crystal, case, functional, remark, result
2H-WS2, Si(i), DD-RSH-CAM, this charge state isn't settled, "distance from the Si atom to its nearest neighbour, S (charge +2) 2.43 Å; distance from the Si atom to its nearest neighbour, S (charge +1) 2.42 Å; distance from the Si atom to its nearest neighbour, S (charge -2) 1.93 Å"
rhombohedral MoS2, Si(i), r2SCAN+rVV10, -, "distance from the Si atom to its nearest neighbour, S (charge 0) 2.16 Å"